{"formula": "ScPd5Te", "sg": "P4/mmm", "case": "neutral carbon interstitial, 28-atom supercell, referenced to the pure elements", "xc": "AM05", "remark": "doubtful: it includes the strain energy of another functional's geometry", "ΔE_f [eV]": 2.78}
{"formula": "CdHg2S2Se", "sg": "Cmc21", "case": "phosphorus replacing sulfur, site fraction 1/12", "xc": "LDA", "remark": "doubtful: it includes the strain energy of another functional's geometry", "ΔE_sub [eV]": 1.64}
{"formula": "Mg2VI6", "sg": "C2/m", "xc": "rVV10", "mean atomic volume [Å^3/atom]": 33.9}
{"formula": "SrGaN", "sg": "P4/nmm", "xc": "PET-OMAD-S (machine-learned potential)", "elastic constant C44 [GPa]": 31.55, "polycrystalline Poisson's ratio ν (Hill average)": 0.262, "polycrystalline longitudinal elastic wave velocity v_l [km/s]": 4.792, "transverse elastic wave velocity in the polycrystal [km/s]": 2.720, "Θ_D (elastic) [K]": 342.8}
{"formula": "VSiC2", "sg": "P3m1", "case": "neutral vacant carbon site (site 4 of 6), 48-atom host supercell", "xc": "LDA", "average DOS within approximately ±0.4 eV of the Fermi level [states/eV per atom]": 0.446}
{"formula": "Ti2HgBr4", "sg": "C2/m", "case": "neutral vacant bromine site (site 2 of 2), 28-atom host supercell", "xc": "PBEsol", "total spin moment m_s of the cell [μ_B]": 1, "largest local spin magnetic moment μ_spin [μ_B]": 0.213}
{"formula": "orthorhombic AgCNS", "case": "titanium replacing silver, site fraction 1/8", "xc": "HISS", "computed gap between the highest occupied and lowest unoccupied levels [eV]": 2.240, "total spin moment m_s of the cell [μ_B]": 1, "largest local spin magnetic moment μ_spin [μ_B]": 1.204}
{"formula": "MgSnP", "case": "(100)-cut slab, thickness ≈ 9 Å, indices referred to the ordered cell, Ca substituted for the outermost Mg", "xc": "r2SCAN", "workfunction [eV]": 2.73}
{"formula": "MoO3-II", "sg": "P21/m", "case": "chromium replacing molybdenum, site fraction 1/8", "xc": "r2SCAN+rVV10", "ΔE_sub [eV]": 2.11}
{"formula": "AgTe3I", "sg": "Pmna", "case": "As substituting for Te (3-fold site), 1 in 24", "xc": "mBEEF", "remark": "doubtful: it includes the strain energy of another functional's geometry", "ΔE_sub [eV]": 0.93}
{"formula": "FrTlCl3", "sg": "Fm-3m", "case": "(110) surface, 11.7 Å film", "xc": "r2SCAN+D4", "ionization energy [eV]": 6.15}
{"formula": "La2PdCu3As4", "sg": "P-4m2", "case": "neutral Pd-on-Cu antisite (5-fold site), 30-atom cell", "xc": "PBEsol", "average DOS within approximately ±0.4 eV of the Fermi level [states/eV per atom]": 0.330}
{"formula": "Ti4Co7Ge6", "sg": "Im-3m", "case": "bismuth replacing germanium, site fraction 1/12", "xc": "PBEsol", "average DOS within approximately ±0.4 eV of the Fermi level [states/eV per atom]": 0.812}
{"formula": "Zr2TiCu", "case": "(110)-cut slab, approximately 11 Å thick", "xc": "optB88-vdW", "computed band gap [eV]": 0.00}
{"formula": "ZrFe2Sn", "sg": "Fm-3m", "xc": "r2SCAN", "remark": "doubtful: two programs disagree under PBEsol", "reflectance at 589 nm [%]": 60.76, "optical extinction coefficient at a wavelength of 589 nm": 3.965}
{"formula": "CuAlSSe(010) slab", "sg": "Cc", "case": "11.5 Å thin film", "xc": "HSE06", "average nearest-neighbour interatomic distance [Å]": 2.277, "geometric slab thickness excluding atomic radii [Å]": 10.35, "minimum nearest-neighbour distance [Å]": 2.145}
{"formula": "BaSiSe3", "sg": "C2/m", "xc": "vdW-DF3-opt1", "computed smallest direct gap [eV]": 2.385}
{"formula": "TiV6Mn2", "sg": "C2/m", "case": "(100) surface, 13.2 Å film", "xc": "r2SCAN", "average DOS within approximately ±0.2 eV of the Fermi level [states/eV per atom]": 1.089}
{"formula": "PdPt4Ag3", "sg": "Amm2", "xc": "r2SCAN", "average bond length from Pd to its 12 closest atoms [Å]": 2.823}
{"formula": "Pd4Ag5", "sg": "I4/mmm", "case": "Mg substituting for Ag (next to 6 Ag and 6 Pd), 1 in 15", "xc": "SevenNet-l3i5 (machine-learned potential)", "ΔE_sub [eV]": -1.32}
{"formula": "V5CoPt4", "sg": "P4/mmm", "xc": "SevenNet-0 (machine-learned potential)", "wavenumber of the lowest-lying optical phonon at the Brillouin zone centre (negative if imaginary) [cm^-1]": 44.13}
{"formula": "CrIr5", "sg": "Cmmm", "case": "(010) surface, 5.7 Å film", "xc": "r2SCAN", "magnetic moment per atom [μB per atom]": 0.22}
{"formula": "atokite (Pd3Sn)", "case": "tantalum replacing palladium, site fraction 1/24", "xc": "HSE06", "remark": "doubtful: it includes the strain energy of another functional's geometry", "ΔE_sub [eV]": 1.44}
{"formula": "pyrite-type MgSe2", "case": "bromine replacing selenium, site fraction 1/16", "xc": "rSCAN", "remark": "doubtful: it includes the strain energy of another functional's geometry", "ΔE_sub [eV]": 0.00}